First-principles data

DFT (PBEsol) gives W2C in P-3m1 (on the lattice of Ta2C) a mean density of states in a window of roughly ±0.2 eV centred on E$_{F}$ of 0.550 states/eV per atom and a mean magnitude of the group velocity on the Fermi surface of 6.180 10⁵ m/s.